DFT results

Crystal & Space group & Case & Functional & Molecular NH$_3$ adsorption energy (DFT, r2SCAN) [eV] \\
\hline
Li4Tb3Sn4 & Immm & (121) surface & r²SCAN & -1.15 \\
Nb$_4$BeC$_2$ & Cmcm & (130) surface plane & r²SCAN & -1.19 \\